Computed values

[DFT (r2SCAN)] omega-titanium: ab-plane ρ × λ = 18.62 10⁻¹⁶ Ω m², ρλ along the c-axis = 19.42 10⁻¹⁶ Ω m²
[DFT (PBEsol)] Ta in Im-3m, +0.5% biaxial strain in the (001) plane: ab-plane ρ × λ = 4.191 10⁻¹⁶ Ω m², ρλ along the c-axis = 4.092 10⁻¹⁶ Ω m², energy relative to the unstrained structure = 0.746 meV atom⁻¹, direction-averaged in-plane stress σ_ip (positive for tension) = 1.229 GPa
[DFT (PBEsol)] NbTa2C3 in P-3m1: ab-plane ρ × λ = 7.309 10⁻¹⁶ Ω m², ρλ along the c-axis = 7.672 10⁻¹⁶ Ω m², Poisson's ratio ν_H in the Hill approximation = 0.224, speed of sound (longitudinal, polycrystalline) = 7.187 km/s, aggregate shear-wave velocity V_S = 4.289 km/s, elastic-constant Debye temperature T_D = 636.1 K
[DFT (PBEsol)] iridium, under biaxial strain of +3% in the (001) plane, other dimensions fixed: ab-plane ρ × λ = 3.718 10⁻¹⁶ Ω m², ρλ along the c-axis = 3.982 10⁻¹⁶ Ω m², energy relative to the unstrained structure = 65.21 meV atom⁻¹, direction-averaged in-plane stress σ_ip (positive for tension) = 22.75 GPa